Calculated properties

## orthorhombic Sn2S3Se in Pmn21
r²SCAN+D3(BJ) results
remark: doubtful: it includes the strain energy of another functional's geometry
formation energy per atom: -0.6 eV per atom

## 1T-chromium ditelluride, freestanding sheet, thickness 1 layer
rVV10 results
energy of cleavage: 0.6 J/m²

## monoclinic CuAl7 in P2/m
GGA-PBEsol results
a-axis lattice constant: 4.850 Å
b: 2.840 Å
lattice parameter c: 9.139 Å

## monoclinic SnGe3Hf2N8 in Pm
GGA-PBE results
effective mass of electrons: 0.26 m_e